Calculated properties

formula & space group & case & method & remark & result \\
\hline
amorphous HfO2 with 6.7 OH/nm² & - & reaction [C2H2N3]* + Hf(NMe2)4 → NMe2* + [C2H2N3]Hf(NMe2)3* (Hf(NMe2)4 = tetrakis(dimethylamido)hafnium) at a full inhibitor layer of 1,2,4-triazole (bound by triazole + OH* → C2H2N3* + H2O; 4.2 per nm²), 1.19 nm² supercell, gas pressure 10 Pa & transition-state theory on HSE06-D3(BJ)//r2SCAN+rVV10 & not checked against measurements; an unconfirmed saddle; one patch of a glass that a learned potential made; with estimated vibrations & log10 of the rate constant from the adsorbed state in s⁻¹ at 250 °C 0.5 \\
the aqueous cleavage of the Hf-O bond of Hf(OH)3-OTi(OH)3 (a cluster model of doped or mixed HfO2) by H2O2 (keeping its O-O bond) & - & 3 further explicit waters, etchant at 1 mol/L, a path on which the metal first binds the new group & ωB97M-V/SMD//B3LYP-D4 & this method missed its lab check; the metal has fewer neighbors than in many solids, so may react far more easily than its film; the metal may hold too few waters; ωB97M-V's barriers on metals are below measured ones; forms with a further bridge, which can be much lower, were left out & electronic part (gas phase) of the Gibbs activation barrier at 25 °C 56.0 kJ mol⁻¹; implicit solvation contribution to the free energy barrier at 25 °C 19.9 kJ mol⁻¹; zero-point correction to the Gibbs free energy barrier at 25 °C -2.7 kJ mol⁻¹; thermal enthalpy contribution to ΔG‡ at 25 °C -4.3 kJ mol⁻¹; ΔG‡ − ΔH‡ at 25 °C (entropic term, −TΔS‡) 7.9 kJ mol⁻¹ \\
Si–N bond-breaking reaction between HF and Si(OH)3-NHSiH3 (silicon nitride in the cluster approximation) under aqueous conditions & - & 3 added explicit waters, c(etchant) = 1 mol/L, along the associative path & r2SCAN-D4/SMD//B3LYP-D4 & this method missed its lab check; ωB97M-V's Si-N barriers are far below those from measured etch rates & Gibbs free energy barrier at 25 °C (largest rise from the reactants or any preceding minimum) 39.7 kJ mol⁻¹; log10 of the reaction rate per bond in 1/s from the Eyring equation at 25 °C with 1 M etchant 5.8 \\
Lu3Os & #62 & after r2SCAN structural relaxation, unit cell with c < a < b & r2SCAN + Boltzmann transport with a constant mean free path & not checked against measurements & relative resistivity change in a transverse magnetic field (orbital effect, averaged over three axes, B times mean free path of 100 T nm) 3.6 %; relative resistivity change in a transverse magnetic field (orbital effect, averaged over three axes, B times mean free path of 1000 T nm) 88 %; relative resistivity change from orbital motion in a longitudinal magnetic field, averaged over three axes at Bℓ = 100 T nm 2.1 %; relative resistivity change from orbital motion in a longitudinal magnetic field, averaged over three axes at Bℓ = 1000 T nm 43 % \\
the gas-phase dissociation In(EtCp)Me⁻ (rearranged) → InMe⁻ + EtCp & - & - & ωB97M-V//ωB97X-D3(BJ) & not checked against measurements & energy of dissociation at 0 K 2.80 eV \\
interstitial O in a non-crystalline In-Ga-Zn mixed oxide (In:Ga:Zn = 2:1:2 by moles of metal) & - & site hosting a peroxide anion at net defect charge 0, cation–O distances 2.00 Å (Zn) and 2.14 Å (In) for one atom, 1.93 Å (Zn) and 2.27 Å (In) for the other & DD-PBE0 & a learned potential made the glass; not checked against measurements, and a related check on crystals missed; one site in one model & (0/2-) transition level below the conduction band 0.72 eV; (0/2-) transition level above the valence band 2.44 eV \\
surface reaction H2O2_ads → OOH_ads + H_ads on single-crystal Cu(111) & - & - & harmonic transition-state theory on rev-vdW-DF2 & this method missed its lab check on barriers; a lower path, on which other bonds change too, may exist & 200 °C forward rate constant, log10(k/s⁻¹) 4.5; 300 °C forward rate constant, log10(k/s⁻¹) 5.8; 400 °C forward rate constant, log10(k/s⁻¹) 6.7; log10 of the reverse rate coefficient in s⁻¹ per surface site at 300 °C, for unit coverages of the reacting species 5.5; common logarithm of the reaction probability per molecule striking the surface from the gas at 300 °C -6.2 \\
BN & F-43m & O on N's site & r2SCAN & this charge state isn't settled & distance between O and its nearest neighbor B in the 0 charge state 1.55 Å; magnitude of the O displacement from its lattice site for defect charge 0 0.19 Å \\
LuCu2 & #74 & r2SCAN-optimized geometry with lattice parameters a < b < c & r2SCAN & - & mean Fermi velocity vF 6.01 ×10⁵ m/s \\
dissociation of aqueous [Ru(OH)4(H2O)2] into H⁺ and [Ru(OH)5(H2O)]⁻ & - & - & r2SCAN-D4/SMD//B3LYP-D4 with no outer waters and a literature proton hydration energy & the same calculation in ωB97M-V/SMD missed its lab check; the method's mean absolute error on like measurements is 4.0 log units & pKa value at 25 °C 7.9 \\
bilayer HfSe2 (antiparallel, midway between AbC AcB and AbC BaC) & - & vertical pressure Pz = 8 GPa, site labels in bottom-up order, uppercase anions & rev-vdW-DF2 & not checked against measurements; sensitive to the choice of valence shells & energy (enthalpy) with respect to AbC AcB stacking 60.49 meV per unit cell; perpendicular distance between facing atomic planes of neighbouring layers 2.648 Å \\
the reaction SiF2* → SiF* + F* on Si-terminated Mo3Si(110) & - & - & optB88-vdW//rev-vdW-DF2 & the same calculation in rev-vdW-DF2 missed its lab check & forward activation barrier from the adsorbed reactant 0.66 eV; transition-state level on the energy profile, with the gas-phase reactant as zero -1.27 eV \\
tantalum metal & #229 & isotropic in-plane tensile strain, (100) orientation, out-of-plane lattice spacing optimized & r2SCAN & - & elastic strain energy per atom under a biaxial strain of 15% 398.6 meV atom⁻¹; elastic strain energy per atom under a biaxial strain of 15.2% 412.4 meV atom⁻¹; elastic strain energy per atom under a biaxial strain of 15.5% 426.2 meV atom⁻¹; elastic strain energy per atom under a biaxial strain of 15.8% 439.9 meV atom⁻¹; elastic strain energy per atom under a biaxial strain of 16% 452.9 meV atom⁻¹ \\
a-InGaZnO (In:Ga:Zn = 5:1:6) & - & O atom (bonded to 2 In and 2 Zn; 3.83 Å from the defect) at interstitial H (charge -1; as a hydroxyl; nearest metals Zn at 2.4 Å, Ga at 2.5 Å, Zn at 2.6 Å, In at 2.8 Å and In at 3.0 Å) & HSE06 on r2SCAN geometries & such values missed their lab check; a learned potential made the glass; it may ionize in a larger cell; metals trap two of the electrons, and in HSE06 such forms are almost never as stable as charge +1 & C_Q(¹⁷O) 2.11 MHz \\
low-density a-InGaZnO4 (ρ = 5.24 g/cm³) & - & O atom (neighbours Ga at 1.89 Å (which has 4 O), Ga at 2.00 Å (3 O), In at 2.16 Å (5 O); 2.86 Å from the defect) at an O vacancy (charge 0; the missing O was bonded to 1 Ga and 2 Zn; nearest metals Ga at 1.4 Å, Zn at 1.6 Å, Zn at 2.4 Å, Zn at 3.2 Å and In at 3.5 Å) & HSE06 ΔSCF on r2SCAN geometries & not checked against measurements; a learned potential made the glass & O 1s core-level binding energy shift relative to the O average in the defect-free film 0.04 eV \\
N(CH3)2 adsorbed on Mo(110) precovered with 10.7 O per nm² & - & 1.12 nm² cell & rev-vdW-DF2 & this method missed its lab check on clean surfaces; the layer has a lower arrangement that the search missed & E_f [CH4(g)/NH3(g)/H2(g) reference] 0.62 eV; change in adsorption energy relative to the clean surface (positive = weaker binding) 0.08 eV \\
surface reaction IrF6_ads → IrF5_ads + F_ads on single-crystal Ir(111) & - & - & rev-vdW-DF2 & - & breaking Ir-F bond distance at the TS 2.58 Å; ν‡ (magnitude of the imaginary frequency, fixed slab) 115 cm⁻¹; net adsorbate charge at the transition state from Bader analysis -1.37 e; zero-point energy correction to the forward activation energy -0.01 eV \\
diamond cubic silicon & #227 & H_i–Pd_Si pair, charge 0, spin 1/2, about C1 symmetry, nucleus: Si with 3 Si at 2.33 to 2.37 Å, 1 Pd at 2.41 Å and 1 H at 2.57 Å, with the most spin & DD-PBE0 on HSE06 geometries & the isotropic part lacks core polarization & isotropic HFCC of ²⁹Si -127 MHz; ²⁹Si anisotropic hyperfine parameter b (with A∥ = a + 2b) -26.9 MHz \\
6-cation-layer free-standing (110) slab of α-PbO2-structured SnO2 (Pbcn) & - & bare slab, Miller indices for a 4.7 × 5.7 × 5.2 Å cell & PBEsol on r2SCAN+rVV10 geometries & not checked against measurements & surface formation energy (mean of both faces) 1.35 J/m^2; energy with the rutile-structured bulk (P42/mnm) taken as zero 315.0 meV per cation; energy of the bulk counterpart above bulk rutile (P42/mnm) 42.4 meV per cation; abs. face-to-face vacuum-level offset 0.00 eV \\
the reaction SiICH3* → SiCH3* + I* on Si-terminated TiSi(210) (axes b < c < a) & - & - & r2SCAN+rVV10//rev-vdW-DF2 & not checked against measurements & energy of reaction with all species adsorbed separately 0.20 eV \\
hydroxylated (0001) surface of α-quartz SiO2 with 9.7 geminal silanol groups nm⁻² & - & etch step (*O)2SiF2 + HCl(g) → (*O)SiClF2 + *OH (HCl breaking the Si-O back bond), 1.44 nm^2 surface supercell & rev-vdW-DF2//r2SCAN+rVV10 & r2SCAN+rVV10 missed its lab check on barriers; a higher saddle may lie on the way; the saddle covers only a later part of the step & intrinsic barrier from the adsorbed state 1.64 eV; energy of the TS referenced to the separated reactants 1.15 eV \\
amorphous In-Ga-Zn oxide (In:Ga:Zn = 2:3:1) & - & O atom (bonded to 2 In and 1 Ga at 1.86 to 2.20 Å), defect-free, quenched sample 1 & r2SCAN & such values missed their lab check; a learned potential made the glass; the sign means little, as η is near 1 & C_Q(¹⁷O) 4.36 MHz; asymmetry ηQ of the quadrupole coupling tensor 0.99 \\
YZnSn2 & #129 & crystal structure from r2SCAN & PBEsol + Boltzmann transport with a constant mean free path & not checked against measurements & relative resistivity change in a transverse magnetic field (orbital effect, averaged over three axes, B times mean free path of 100 T nm) 2.9 %; relative resistivity change in a transverse magnetic field (orbital effect, averaged over three axes, B times mean free path of 1000 T nm) 71 %; relative resistivity change from orbital motion in a longitudinal magnetic field, averaged over three axes at Bℓ = 100 T nm 1.8 %; relative resistivity change from orbital motion in a longitudinal magnetic field, averaged over three axes at Bℓ = 1000 T nm 36 % \\
wurtzite cadmium selenide & - & Si_Se & r2SCAN+rVV10 with HSE06 band edges & spin-orbit coupling matters here, and is left out; a charge may not be stable; an unsure finite-size correction & (4+/3+) transition level above the valence band 0.21 eV; (4+/3+) transition level below the conduction band 1.38 eV \\